HSE06 on r2SCAN geometries predicts that a Zn atom (bonded to 4 O; 2.33 Å from the defect) at interstitial H (charge +1; as a hydroxyl; nearest metals Zn at 2.3 Å, Zn at 2.5 Å, Zn at 2.5 Å, Zn at 2.5 Å and In at 2.6 Å) in amorphous In-Zn-O with In:Zn = 1:3 (remark: such values missed their lab check; a learned potential made the glass) has an electric quadrupole interaction constant C_Q(⁶⁷Zn) of 19.4 MHz.
r2SCAN gives a Zn atom (bonded to 4 O; 3.39 Å from the defect) at an O vacancy (charge +2; the missing O was bonded to 2 In and 2 Zn; nearest metals Zn at 2.1 Å, Zn at 2.2 Å, In at 2.3 Å, In at 2.8 Å and In at 3.3 Å) in amorphous In-Zn-O with In:Zn = 1:1 (remark: such values missed their lab check; a learned potential made the glass) an electric quadrupole interaction constant C_Q(⁶⁷Zn) of 17.1 MHz and an EFG tensor asymmetry of 0.28.
r2SCAN predicts that a Zn atom (neighbours O at 1.95, 1.97, 1.98 and 2.13 Å; nearest metal Ga at 2.95 Å; 2.15 Å from the defect) at interstitial H (charge +1; as a hydroxyl; nearest metals Zn at 2.2 Å, Zn at 2.4 Å, In at 2.6 Å, Zn at 2.6 Å and Ga at 2.9 Å) in amorphous In-Ga-Zn oxide (In:Ga:Zn = 1:3:2) (remark: such values missed their lab check; a learned potential made the glass; the sign means little, as η is near 1) has an electric quadrupole interaction constant C_Q(⁶⁷Zn) of 19.5 MHz and an EFG tensor asymmetry of 0.94.
r2SCAN with semicore states gives a Zn atom (bonded to 4 O at 1.95 to 2.13 Å) in amorphous mixed oxide of indium, gallium and zinc in the atomic proportions 2:1:3 (defect-free, quenched sample 5) (remark: such values missed their lab check; a learned potential made the glass) an electric quadrupole interaction constant C_Q(⁶⁷Zn) of 21.8 MHz.
LAK on r2SCAN geometries predicts that a Zn atom (bonded to 4 O; 3.69 Å from the defect) at interstitial H (charge -1; as H on metal; nearest metals Zn at 1.8 Å, In at 1.9 Å, In at 2.3 Å, Zn at 2.8 Å and Zn at 3.2 Å) in amorphous In-Zn-O with In:Zn = 1:2 (remark: such values missed their lab check; a learned potential made the glass; usually not the lowest form at this charge; includes a lasting rearrangement of the glass) has an electric quadrupole interaction constant C_Q(⁶⁷Zn) of 17.1 MHz.
HSE06 on r2SCAN geometries gives a Zn atom (bonded to 5 O; to 4 O without the defect; 3.74 Å from the defect) at an O vacancy holding one H (charge +1; as H on metal; the missing O was bonded to 1 Ga and 3 Zn; nearest metals Ga at 1.7 Å, Zn at 2.0 Å, Zn at 2.1 Å, Zn at 2.6 Å and Zn at 3.4 Å) in amorphous mixed oxide of indium, gallium and zinc in the atomic proportions 1:3:6 (remark: such values missed their lab check; a learned potential made the glass) an electric quadrupole interaction constant C_Q(⁶⁷Zn) of 14.6 MHz.
r2SCAN gives a Zn atom (bonded to 4 O; 3.95 Å from the defect) at interstitial H (charge -1; as a hydroxyl; nearest metals Zn at 2.4 Å, Ga at 2.6 Å, Zn at 2.6 Å, Ga at 2.6 Å and Zn at 3.0 Å) in amorphous Ga-Zn-O with Ga:Zn = 1:2 (remark: such values missed their lab check; a learned potential made the glass; metals trap two of the electrons, and in HSE06 such forms are almost never as stable as charge +1) an electric quadrupole interaction constant C_Q(⁶⁷Zn) of -37.3 MHz and an EFG tensor asymmetry of 0.67.
LAK on r2SCAN geometries gives a Zn atom (bonded to 4 O; 3.63 Å from the defect) at an O vacancy (charge +2; the missing O was bonded to 1 In, 1 Ga and 1 Zn; nearest metals Ga at 1.9 Å, Zn at 2.0 Å, In at 2.6 Å, Ga at 3.3 Å and Ga at 3.3 Å) in amorphous mixed oxide of indium, gallium and zinc in the atomic proportions 2:1:2 (remark: such values missed their lab check; a learned potential made the glass; includes a lasting rearrangement of the glass) an electric quadrupole interaction constant C_Q(⁶⁷Zn) of 25.2 MHz.
LAK on r2SCAN geometries predicts that a Zn atom (bonded to 4 O; to 5 O without the defect; 3.14 Å from the defect) at an O vacancy holding two H (charge 0; as two H on metals; the missing O was bonded to 2 In and 2 Zn; nearest metals Zn at 2.1 Å, In at 2.3 Å, In at 2.5 Å, In at 3.0 Å and Zn at 3.3 Å) in amorphous In-Zn-O with In:Zn = 2:1 (remark: such values missed their lab check; a learned potential made the glass; includes a lasting rearrangement of the glass) has an electric quadrupole interaction constant C_Q(⁶⁷Zn) of 21.5 MHz.
r2SCAN gives a Zn atom (bonded to 4 O; 2.71 Å from the defect) at an O vacancy (charge +2; the missing O was bonded to 5 Zn; nearest metals Zn at 2.3 Å, Zn at 2.3 Å, Zn at 2.4 Å, Zn at 2.6 Å and Zn at 2.7 Å) in amorphous Ga-Zn-O with Ga:Zn = 1:5 (remark: such values missed their lab check; a learned potential made the glass; includes a lasting rearrangement of the glass) an electric quadrupole interaction constant C_Q(⁶⁷Zn) of 30.8 MHz and an EFG tensor asymmetry of 0.16.
r2SCAN gives a Zn atom (bonded to 4 O; 3.01 Å from the defect) at interstitial H (charge +1; as a hydroxyl; nearest metals Zn at 2.3 Å, Zn at 2.4 Å, Zn at 2.6 Å, Zn at 2.7 Å and Zn at 2.8 Å) in amorphous In-Zn-O with In:Zn = 1:5 (remark: such values missed their lab check; a learned potential made the glass; includes a lasting rearrangement of the glass) an electric quadrupole interaction constant C_Q(⁶⁷Zn) of 35.4 MHz and an EFG tensor asymmetry of 0.51.
LAK on r2SCAN geometries predicts that a Zn atom (bonded to 4 O; 2.82 Å from the defect) at interstitial H (charge -1; as H on metal; nearest metals Ga at 1.7 Å, In at 1.9 Å, Zn at 2.8 Å, Zn at 2.9 Å and Zn at 3.2 Å) in amorphous mixed oxide of indium, gallium and zinc in the atomic proportions 1:1:2 (remark: such values missed their lab check; a learned potential made the glass; usually not the lowest form at this charge) has an electric quadrupole interaction constant C_Q(⁶⁷Zn) of -18.5 MHz.
r2SCAN gives a Zn atom (bonded to 4 O; 3.57 Å from the defect) at interstitial H (charge +1; as a hydroxyl; nearest metals Ga at 2.4 Å, Zn at 2.4 Å, Ga at 2.6 Å, Ga at 3.1 Å and Ga at 3.3 Å) in amorphous Ga-Zn oxide (Ga:Zn = 2:1) (remark: such values missed their lab check; a learned potential made the glass) an electric quadrupole interaction constant C_Q(⁶⁷Zn) of -28.1 MHz and an EFG tensor asymmetry of 0.26.
LAK on r2SCAN geometries predicts that a Zn atom (bonded to 4 O; 3.98 Å from the defect) at an O vacancy with one H 4.3 Å away (charge +1; as H on metal; the missing O was bonded to 3 Ga and 1 Zn; the metals nearest to the vacant site are Ga at 2.1 Å, Zn at 2.2 Å, Ga at 2.4 Å, Ga at 2.5 Å and Ga at 3.1 Å) in amorphous InGaZnO4 of low density (5.53 g/cm³) (remark: such values missed their lab check; a learned potential made the glass; the structure isn't a minimum in HSE06) has an electric quadrupole interaction constant C_Q(⁶⁷Zn) of -27.2 MHz.
LAK on r2SCAN geometries predicts that a Zn atom (bonded to 4 O; 2.68 Å from the defect) at an O vacancy (charge 0; the missing O was bonded to 2 Ga and 1 Zn; nearest metals Ga at 1.6 Å, Ga at 1.7 Å, Zn at 2.7 Å, Ga at 3.4 Å and Zn at 3.5 Å) in amorphous In-Ga-Zn oxide (In:Ga:Zn = 2:3:1) (remark: such values missed their lab check; a learned potential made the glass; the sign means little, as η is near 1) has an electric quadrupole interaction constant C_Q(⁶⁷Zn) of 22.3 MHz.
r2SCAN predicts that a Zn atom (bonded to 4 O; 2.89 Å from the defect) at an O vacancy (charge 0; the missing O was bonded to 1 Ga and 2 Zn; nearest metals Ga at 1.5 Å, Zn at 1.6 Å, Zn at 1.8 Å, Zn at 2.9 Å and Zn at 3.8 Å) in amorphous Ga-Zn-O with Ga:Zn = 1:1 (remark: such values missed their lab check; a learned potential made the glass) has an electric quadrupole interaction constant C_Q(⁶⁷Zn) of 26.9 MHz and an EFG tensor asymmetry of 0.54.
LAK on r2SCAN geometries gives a Zn atom (bonded to 4 O; 3.86 Å from the defect) at interstitial H (charge -1; as H on metal; nearest metals In at 1.9 Å, Ga at 1.9 Å, Zn at 2.6 Å, Ga at 2.8 Å and Zn at 3.1 Å) in amorphous mixed oxide of indium, gallium and zinc in the atomic proportions 1:4:1 (remark: such values missed their lab check; a learned potential made the glass; usually not the lowest form at this charge; includes a lasting rearrangement of the glass) an electric quadrupole interaction constant C_Q(⁶⁷Zn) of 15.5 MHz.
HSE06 on r2SCAN geometries predicts that a Zn atom (bonded to 4 O; 3.11 Å from the defect) at an O vacancy holding one H (charge +1; as H on metal; the missing O was bonded to 3 In; nearest metals In at 2.0 Å, In at 2.0 Å, In at 2.2 Å, Zn at 3.3 Å and In at 3.6 Å) in amorphous In-Zn-O with In:Zn = 5:1 (remark: such values missed their lab check; a learned potential made the glass) has an electric quadrupole interaction constant C_Q(⁶⁷Zn) of 13.4 MHz.
LAK on r2SCAN geometries gives a Zn atom (bonded to 5 O at 1.99 to 2.19 Å) in amorphous mixed oxide of indium, gallium and zinc in the atomic proportions 5:1:3 (defect-free, quenched sample 6) (remark: such values missed their lab check; a learned potential made the glass) an electric quadrupole interaction constant C_Q(⁶⁷Zn) of 16.9 MHz.